First-principles data

## monoclinic (P21/c) ZrO2 with Y on 12.5% and Si on 6.25% of cation sites and compensating vacancies on 3.12% of O sites, fully relaxed Zr26Y4Si2O62 supercell, one special quasi-random structure
DFT-PBEsol results
remark: not checked against measurements
⟨ε_∞⟩: 4.93